Simulation summary

According to r²SCAN, AgGeNa in Imm2 has a net magnetic moment of 0.00 μB/atom.
At the r²SCAN level, Sr2CaF6 in Immm shows a net magnetic moment of 0.00 μB/atom.
At the PBEsol level, D03 Ta3W in Fm-3m shows a net magnetic moment of 0.00 μB/atom.
According to r²SCAN, Ra2Sn in Pnma has a net magnetic moment of 0.00 μB/atom.